Simulation summary

Q: What does vdW-DF give for a sheet of CrSCl (space group Pmmn) (1 layer)?
A: The cleavage energy E_cl is 0.33 J m⁻².